Computed values

DD-PBE0 on HSE06 geometries run on h-BN, complex formed by a substitutional Al impurity at the B site and antisite B on the N sublattice, at the measured lattice, charge +3, spin 1/2, about Cs symmetry, nucleus: B with 2 N at 1.40 to 1.43 Å, 3.01 Å from the atom with the most spin, mean of 2 alike finished: isotropic ¹¹B hyperfine coupling constant = -4.62 MHz, A_dip(¹¹B) (A∥ = A_iso + 2A_dip) = 2.30 MHz, C_Q(¹¹B) = -3.60 MHz, N↑ − N↓ in the atom's Voronoi cell = 0.042 electrons